{"formula": "Ta2W2Ru", "sg": "I4/mmm", "xc": "MACE-MPA-0 (machine-learned potential)", "K_0 [GPa]": 295}
{"formula": "VWC", "sg": "P31m, #157", "xc": "PBEsol", "K_0 [GPa]": 312}